{"compound": "hexagonal GeSb4Te7", "space_group": "P-3m1", "method": "r2SCAN+D4", "magnetic moment [μB/atom]": 0.0}
{"compound": "orthorhombic SrDy2O4", "space_group": "Pnma", "method": "r2SCAN", "remark": "4f moments left out", "magnetic moment [μB/atom]": 0.0}
{"compound": "tetragonal BiIn3Te2", "space_group": "I4/mmm", "method": "vdW-DF-cx", "magnetic moment [μB/atom]": 0.0}
{"compound": "WSeS", "space_group": "P-3m1", "method": "vdW-DF3-opt2", "magnetic moment [μB/atom]": 0.0}
{"compound": "orthorhombic GdMnO3", "method": "r2SCAN+U", "magnetic moment [μB/atom]": 0.6}
{"compound": "TlYSe2", "space_group": "R-3m", "method": "r2SCAN+rVV10", "magnetic moment [μB/atom]": 0.0}
{"compound": "monoclinic Pr2Sm3Sn4", "space_group": "P2_1/c", "method": "r2SCAN", "remark": "4f moments left out", "magnetic moment [μB/atom]": 0.0}
{"compound": "Rh3In2S2 shandite", "method": "r2SCAN", "magnetic moment [μB/atom]": 0.0}